Computed values

At the HSE06 level, ordered Ga0.25Al0.75Sb (I-42m) shows a calculated max. energy gap near E_F of 1.472 eV and a calculated energy separation between the highest filled and lowest empty states of 1.472 eV.

At the PBEsol level, a slab model of the (10-10) surface of AuPd2InSn2 (around 12 Å in thickness, indices relative to the ordered structure's axes, outermost Sn exchanged for Pb) (remark: doubtful: the cells may differ in a second way, such as a distortion that only some of them made, so their differences needn't come from the stated change) shows an average DOS within approximately ±0.2 eV of the Fermi level of 0.333 states/eV per atom.

At the HSE12 level, the (100) surface plane of Y5SiSe5 (C2/m) (film 6.1 angstroms in thickness) shows an average DOS within approximately ±0.2 eV of the Fermi level of 0.173 states/eV per atom.

According to rVV10, neutral chlorine on the selenium site (Cl_{Se}) (site 3 of 3) in WSe6ICl6 (P-1) (28-site supercell) has an average DOS within approximately ±0.4 eV of the Fermi level of 0.557 states/eV per atom.

At the r2SCAN level, the (100) surface plane of Ca2AlF8 (C2/m) (film 4.4 angstroms in thickness) shows an electron work function of 7.1 eV.

At the r2SCAN+rVV10 level, the (010) surface plane of Pb4SnS3Se2 (Cm) (film 8.4 angstroms in thickness) shows a calculated band-gap energy of 1.4 eV.

At the MS1 level, the (10-10) surface plane of KBiS2 (P-3m1) (film 14.0 angstroms in thickness) shows a valence band maximum below the vacuum level of 5.1 eV.

According to r2SCAN, the (010) surface of Ca5MgS6 (C2/m) (11.8 Å film) has an electron affinity χ of 1.7 eV.

According to PET-OMat-S (machine-learned potential), Cd2Zn4SSe5 (Cm) has a V/N of 25 Å3/atom.

At the HSE06 level, Ni substituting for Ga in wurtzite GaN (P63mc) (1 in 18) (remark: doubtful: it includes the strain energy of another functional's geometry) shows a substitution energy E_sub of 2.6 eV.

At the PET-OMAD-S+D3(BJ) (machine-learned potential) level, neutral phosphorus on the germanium site (P_{Ge}) in MgGeP2 (P-4m2) (32-atom simulation cell, with respect to the elemental phases) shows a formation enthalpy of 0.7 eV.

According to HSEsol, the (110) surface of Pb4SnTe5 (I4/mmm) (9.6 Å film) (remark: doubtful: it includes the strain energy of another functional's geometry) has a surface formation energy of 0.3 J m⁻².

According to PBEsol, the (11-20) surface plane of SrMg2F6 (P-31m) (film 10.5 angstroms in thickness) has an electron affinity χ of 2.2 eV.

At the MS2 level, V3W5 (Im-3m) (remark: doubtful: it includes the strain energy of another functional's geometry) shows a formation energy per atom of -0.1 eV atom⁻¹.

According to PBEsol, ZrTi2TaN (P4/mmm) (remark: doubtful: the cell and its end members may not have kept one structure) has a mixing enthalpy with respect to Pm-3m Ti3TaN and Pm-3m Zr3TaN of 15.10 meV/atom.

According to PBEsol, Ag substituting for Hg in CdHgZnS3 (P21) (1 in 6) has a substitution energy E_sub of 1.0 eV.

According to WC, the (110) surface of MgY5Sc4 (P4/mmm) (4.9 Å film) has an average DOS within approximately ±0.2 eV of the Fermi level of 2.292 states/eV per atom.

According to v2-sregTM, IrPt2S6 (C2/m) has an average DOS within approximately ±0.4 eV of the Fermi level of 0.441 states/eV per atom.

According to rev-vdW-DF2, Y3Au3Ag3In2Ga (Imm2) has an average DOS within approximately ±0.4 eV of the Fermi level of 0.370 states/eV per atom.

At the r2SCAN level, V5Se4 (I4/m) shows a length of lattice vector a of 9.265 Å, a lattice constant c of 3.340 Å, a volumetric mass density of 6.609 g/cc, a ⟨d_NN⟩ of 2.483 Å and a shortest interatomic distance d_min of 2.465 Å.

According to PET-OMAD-S (machine-learned potential), a phosphorus atom occupying a tellurium lattice site (P_{Te}) (site 2 of 7) in HfPd3Te7Se (P3m1) (sublattice concentration 1/21) (remark: doubtful: it includes the strain energy of another functional's geometry) has a substitution energy E_sub of 0.6 eV.

At the r2SCAN level, the (110) surface plane of Nb2Rh2InSb (I-42d) (film 6.5 angstroms in thickness) shows a ⟨d_NN⟩ of 2.609 Å, a z_max − z_min of the slab's atomic positions of 4.717 Å and a shortest interatomic distance d_min of 2.538 Å.

According to r2SCAN, SrMg2Pt (R3m) has a formation energy per atom of -0.5 eV atom⁻¹.

According to r2SCAN, CoCu2Al4 (R-3m) has an average DOS within approximately ±0.4 eV of the Fermi level of 0.390 states/eV per atom, a spin polarisation near the Fermi level of -25.22 % and a maximum spin magnetic moment on a single atom of 1.103 μ_B.

According to LDA, Zr3AlC2 MAX phase (P63/mmc) has an average DOS within approximately ±0.4 eV of the Fermi level of 0.324 states/eV per atom.

At the HSE06 level, In substituting for Zr in c-Zr3N4 (I-43d) (1 in 12) shows a calculated max. energy gap near E_F of 1.866 eV and a calculated energy separation between the highest filled and lowest empty states of 0.000 eV. In experiments on undoped Zr3N4 (cubic (c-Zr3N4), I-43d), the band gap is 1.6 eV.

At the EAM (force field) level, Cu2Al (P-3m1) shows a V/N of 11 Å3/atom.

At the TASK level, a palladium atom occupying an yttrium lattice site (Pd_{Y}) in rock-salt YN (sublattice concentration 1/16) (remark: doubtful) shows a total spin moment m_s of the cell of 0.480 μ_B and a maximum spin magnetic moment on a single atom of 0.264 μ_B.

At the PET-OMat-S (machine-learned potential) level, CuAg3Zn2Zr2Se8 (C2) shows a formation energy per atom of -0.6 eV atom⁻¹.

At the HSE06 level, CuZnF5 (C2/c) (remark: not the ground state) shows a calculated max. energy gap near E_F of 3.311 eV, a calculated energy separation between the highest filled and lowest empty states of 2.236 eV and a maximum spin magnetic moment on a single atom of 1.332 μ_B.

At the HSE06 level, neutral tungsten on the tantalum site (W_{Ta}) (site 3 of 3) in Ti5Ta5W2 (C2/m) (36-site supercell) shows an average DOS within approximately ±0.4 eV of the Fermi level of 0.942 states/eV per atom.

At the HSE06 level, the (110) surface plane of BaSr4Ca (P4/mmm) (film 6.7 angstroms in thickness) (remark: doubtful: the cells may differ in a second way, such as a distortion that only some of them made, so their differences needn't come from the stated change) shows an electron work function of 2.5 eV.